Computed values

HfZrO4 [I41/amd], (110) surface, 5.3 Å film by r²SCAN => surface energy 1.89 J/m2
La2NiTiO6 [P21/c] by PBEsol => bulk modulus 170 GPa
Sc5ZrRh4 [P4/mmm] by PET-OMat-S (machine-learned potential) (remark: without LO-TO splitting) => top optical phonon 331 cm-1
Sc3PdGa2, (101) film, about 9 Å thick ({310} on the underlying cubic axes), with Pb for the outermost Ga by PBEsol => mean distance to the nearest neighbour 2.778 Å, height between the outermost atoms 8.865 Å, distance from a replaced site to the nearest atom of the rest of the film 2.993 Å
CdHfF6, (001) film, about 8 Å thick, with H for the outermost F by HSE06 => theoretical band gap 4.20 eV
beta-Y2Si2O7 [C2/m], substitutional Ta on the Y site, 1 in 6 by HSE06 => theoretical widest gap near the Fermi level 4.485 eV, theoretical gap between filled and empty levels 1.791 eV, net spin moment of the cell 2 μB, largest spin moment on one atom 1.052 μB
BaSrBiSbO6 [R3], substitutional Ti on the Bi site, 1 in 4 by r²SCAN => lattice constant a 5.957 Å, lattice constant c 14.51 Å, mean distance from the doped site to its 6 nearest neighbours 2.049 Å, change in volume per atom -2.774 %
Zr-Co-Ga compound Zr4CoGa [P4/mcc] by LDA => density of states within about 0.4 eV of the Fermi level 1.287 states/eV per atom